Computed values

- LaYO3 (P-6m2), Zr substituting for La, 1 in 6: GGA-PBEsol calculated largest energy gap near the Fermi level 1.846 eV, calculated gap between the highest occupied and lowest unoccupied levels 0.000 eV
- VZrGe (I4/mmm): LDA calculated electronic band gap 0.00 eV
- Al2GaTe3 (C2/m), two-dimensional structure, 1 layer: PBEsol+D3(BJ) ionization potential 4.85 eV
- (110)-oriented rocksalt ZrN surface (Fm-3m), 9.7 Å film: r²SCAN+SOC mean density of states in a window of roughly ±0.2 eV centred on E_F 0.378 states/eV per atom